Q: What does r2SCAN on r2SCAN+rVV10 geometries give for a substrate-free ZrO2 film 6 cation layers thick, cut parallel to the (-111) plane of the monoclinic P21/c crystal (surface loading of 2 H2O for every 44 Å² of each face) (remark: not checked against measurements; sensitive to the arrangement of H)?
A: The magnitude of the vacuum potential step across the slab is 0.00 eV.

Q: What does r2SCAN+rVV10 give for a t-HfO2 (112) slab in vacuum (P42/nmc, 8 cation layers) (indexed with a = 3.6 Å, b = 3.6 Å, c = 5.2 Å, coverage of 1 HCl per 36 Å² on each surface) (remark: not checked against measurements; it may have no barrier to the lower form; sensitive to the arrangement of H; only metastable)?
A: The magnitude of the vacuum potential step across the slab is 0.01 eV and the ionisation potential shift relative to the clean slab (measured from the bulk valence band maximum, averaged over the two faces) is 2.60 eV.

Task: estimate the r2SCAN on r2SCAN+rVV10 geometries result for a t-Hf0.5Zr0.5O2 (101) slab in vacuum (P42/nmc, 5 cation layers) (indices in the a, b, c = 3.6, 3.6, 5.2 Å setting, Hf/Zr alternating plane by plane, after adsorption of 2 H2O per side per 45 Å² cell) (remark: not checked against measurements; it may have no barrier to the lower form; sensitive to the arrangement of H; only metastable).
Answer: magnitude of the vacuum potential step across the slab 0.42 eV